First-principles data

Task: estimate the one-shot HSE06 on r2SCAN+rVV10 orbitals and geometries result for a vacuum-separated HfO₂ (010) slab containing 6 cation planes and constructed from the non-centrosymmetric orthorhombic structure (space group Pca2_1) (polar c axis, -1.5% in-plane biaxial strain, unpassivated) (remark: not checked against measurements; the k-mesh can miss a band edge).
Answer: Eea relative to the bulk conduction-band edge (mean of both sides) 2.50 eV